Formula	System	Functional	Remark	Log10 of the backward rate constant in s⁻¹ (300 °C, per site at unit coverages)
the reaction Ni(CH2CHCH2)(Cp)* → Ni(cyclo[CCHCHCHCH])(CH2CHCH2)* + H* on Ni(111)	-	harmonic transition-state theory on RPBE//rev-vdW-DF2	an adsorbate's ring lies on the surface, and has nearly left its metal	0.0
the reaction Si2H6* → SiH3SiH2* + H* on Mo(321) precovered with 6.3 I per nm²	1.11 nm² cell	harmonic transition-state theory on rev-vdW-DF2	this method missed its lab check on clean surfaces' barriers; the layer rearranges into a higher form than its reference, and a lower one may exist; an adsorbate has partly split; the saddle is mainly another motion than the bond's breaking	4.8